DFT results

K3LaTb2S6 (space group C2/m) by HSE (remark: doubtful: it includes the strain energy of another functional's geometry) -> mixing energy relative to KTbS₂ and KLaS₂ in the R3̄m structure 4.622 meV atom⁻¹